{"compound": "Mg impurity at the Σ5 (310)[001] symmetric tilt grain boundary in face-centered cubic Cu", "system": "substitutional at a Cu site 2.7 Å from the GB plane, one solute per 0.81 nm²", "method": "r²SCAN", "remark": "this method missed its lab check", "segregation energy from a substitutional site in bulk Cu (negative if bound) [eV]": -0.08}